Simulation summary

With r2SCAN, we obtain for Mn2Co5Ga3 in R-3m a Mn 3d partial density of states at the Fermi level per eV per Mn atom of 0.41, a Co 3d partial density of states at the Fermi level per eV per Co atom of 0.55, a Ga 4s partial density of states at the Fermi level per eV per Ga atom of 0.020 and a Ga 4p partial density of states at the Fermi level per eV per Ga atom of 0.18. With r2SCAN, we obtain for La2Rh3PtP4 in P-4m2, no. 115 a La 5d partial density of states at the Fermi level per eV per La atom of 0.40, a La 4f partial density of states at the Fermi level per eV per La atom of 0.089, a Rh 4d partial density of states at the Fermi level per eV per Rh atom of 0.50, a Pt 5d partial density of states at the Fermi level per eV per Pt atom of 0.52 and a P 3p partial density of states at the Fermi level per eV per P atom of 0.27. Calculations on Nb2Mn3Pt in P63/mmc, no. 194 with r2SCAN yield a Nb 4d partial density of states at the Fermi level per eV per Nb atom of 0.98, a Mn 3d partial density of states at the Fermi level per eV per Mn atom of 0.43 and a Pt 5d partial density of states at the Fermi level per eV per Pt atom of 0.30. Calculations on Sc2HfIr3 in Cmmm, no. 65 with r2SCAN yield a Sc 3d partial density of states at the Fermi level per eV per Sc atom of 0.24, a Hf 5d partial density of states at the Fermi level per eV per Hf atom of 0.25 and an Ir 5d partial density of states at the Fermi level per eV per Ir atom of 0.22.